DFT results

Q: What does r2SCAN meta-GGA give for the (11-20) face of HfZrAsP [P-3m1, trigonal] (7.4 Å slab)?
A: The surface energy is 1.7 J/m2.

Q: What does vdW-DF2 give for the (11-20) surface of CaY2Te3 [P-3m1] (10.9 Å film) (remark: doubtful: it includes the strain energy of another functional's geometry)?
A: The surface energy is 0.7 J/m2.

Task: estimate the SevenNet-l3i5 (machine-learned potential) result for the (11-20) face of PdNiCu2 [R-3m, rhombohedral] (7.8 Å slab).
Answer: surface energy 1.6 J/m2

Q: What does MACE-MPA-0 (machine-learned potential) give for the (100) face of Pr2O2Te [I4/mmm, tetragonal] (7.9 Å slab)?
A: The surface energy is 1.0 J/m2.